{"formula": "Si vacancy near the interface of a HfO₂/SiO₂ bilayer on Si₀.₇₅Ge₀.₂₅(001) strained to match Si", "case": "1.6 Å into the Si₀.₇₅Ge₀.₂₅ from interface 4, lower (001) Si₀.₇₅Ge₀.₂₅ surface against SiO₂, 4 Si nearest neighbours", "xc": "hybrid DFT (HSE06)", "remark": "one site in one model; includes a wider rearrangement of the stack; not converged with the cell's size; this method missed its lab check", "E_t − E_v (0/-1), Si₀.₇₅Ge₀.₂₅ [eV]": 0.46, "depth of the (0/-1) level below the Si₀.₇₅Ge₀.₂₅ conduction band minimum [eV]": 0.45, "0/-1 CTL referenced to the VBM of amorphous HfO₂ [eV]": 3.96, "CTL (0/-1) depth below the a-HfO₂ CBM [eV]": 1.59, "0/-1 CTL referenced to the VBM of amorphous SiO₂ [eV]": 4.53, "CTL (0/-1) depth below the a-SiO₂ CBM [eV]": 2.94}
{"formula": "regular Si-Si bond with added H and F near the interface of SiO2 on Si0.75Ge0.25(001) strained to Si", "case": "1.6 Å from interface 1 on the Si₀.₇₅Ge₀.₂₅ side", "xc": "HISS", "remark": "one site in one model; one charge is only metastable; its depth differs with its charge; the same calculation in HSE06 missed its lab check", "E_t − E_v (+1/0), Si₀.₇₅Ge₀.₂₅ [eV]": -0.39}
{"formula": "B on Si's site with added H near the interface of pseudomorphic Si0.75Ge0.25 on Si(001)", "case": "3.4 Å from interface 1 on the Si₀.₇₅Ge₀.₂₅ side", "xc": "DFT (r2SCAN)", "remark": "one site in one model; one charge is only metastable; the passivant doesn't stay bonded at the defect; its rebonding leaves an atom further out short of a bond; the same calculation in HSE06 missed its lab check", "E_t − E_v (0/-1), Si₀.₇₅Ge₀.₂₅ [eV]": 1.29}